Computed values

| compound | space group | method | calculated min. direct gap [eV] |
|---|---|---|---|
| CsAuSe | Cmcm | r2SCAN+D3(BJ) | 2.331 |